Calculated properties

Ir-Al compound Ir2Al3 (I4/mmm)
functional: r2SCAN
volume per atom: 13.9 Å³/atom

yttrium scandium oxide YScO2 (R-3m)
functional: r2SCAN
calculated density: 4.12 g cm⁻³
ΔE vs. competing phases: 68 meV atom⁻¹
cohesive energy (E_coh): 6.62 eV/atom